DFT results

According to r²SCAN+rVV10//rev-vdW-DF2, CH3CH2OH* dissociating to CH2CH2OH* + H* on Rh(111) at 2.5 Me-amd/nm² (1.57 nm² cell, Me-amd: N,N'-dimethylacetamidinate) (remark: not checked against measurements; the slab's lower magnetic state isn't used) has a ΔE_rxn (species adsorbed separately) of -0.05 eV.